| Crystal | Space group | Case | Functional | Remark | Result |
|---|---|---|---|---|---|
| Se interstitial embedded within the layer of free-standing monolayer GaSe | - | - | rev-vdW-DF2 | such values missed their lab check | transition level above valence band (+2/+1) -0.77 eV; transition level below conduction band (+2/+1) 2.64 eV; transition level relative to the vacuum level (+2/+1) -6.79 eV; transition level above valence band (+1/0) -0.25 eV; transition level below conduction band (+1/0) 2.11 eV; transition level relative to the vacuum level (+1/0) -6.27 eV |
| GaAl7N8 | Cm | interstitial Ta, an ordered alloy | DD-RSH-CAM | a lower state may be missing; spin-orbit coupling matters here, and is left out; less sure for a partly filled d or f shell; this method missed its lab check | transition level above valence band (+3/+2) 3.47 eV; transition level below conduction band (+3/+2) 2.52 eV; transition level above valence band (+2/+1) 3.89 eV; transition level below conduction band (+2/+1) 2.10 eV |
| tetragonal barium titanate | P4mm, #99 | Ru replacing Ba (Ru$_\text{Ba}$) | HSE06 | the perfect host is probably unstable at 0 K; less sure for a partly filled d or f shell; a charge may not be stable; the host's gap is unsure | transition level above valence band (-1/-2) 3.37 eV; transition level below conduction band (-1/-2) 0.00 eV |
| free-standing monolayer h-BN hosting Sn at one B site beside one missing N atom | - | - | dielectric-dependent range-separated hybrid r²SCAN | such values missed their lab check | transition level above valence band (+1/0) 1.64 eV; transition level relative to the vacuum level (+1/0) -6.21 eV; transition level above valence band (0/-1) 5.88 eV; transition level relative to the vacuum level (0/-1) -1.97 eV |
| anatase TiO2 | I41/amd | interstitial Au | DD-RSH-CAM | a lower state may be missing; spin-orbit coupling matters here, and is left out; less sure for a partly filled d or f shell; this method missed its lab check | transition level above valence band (+3/+1) 3.08 eV; transition level below conduction band (+3/+1) 1.58 eV |
| Sn_Si point defect in suspended monolayer MoSi$_{2}$N$_{4}$ | - | - | dielectric-dependent range-separated hybrid r²SCAN | an unsure charge correction; such values missed their lab check | transition level above valence band (-1/-2) 2.02 eV; transition level below conduction band (-1/-2) 0.83 eV; transition level relative to the vacuum level (-1/-2) -4.01 eV |
| 3C-silicon carbide | - | Pd replacing C (Pd$_\text{C}$) | HSE06 | less sure for a partly filled d or f shell | transition level above valence band (+2/+1) 1.67 eV; transition level below conduction band (+2/+1) 0.56 eV; transition level above valence band (+1/0) 2.01 eV; transition level below conduction band (+1/0) 0.22 eV |
| rutile germanium dioxide | - | Cl interstitial (Cl$_\text{i}$) | r²SCAN with HSE06 band edges + a polaron self-interaction correction | a lower state may be missing; a charge may not be stable; the host's gap may be too narrow | transition level above valence band (+1/0) 3.00 eV; transition level below conduction band (+1/0) 0.76 eV |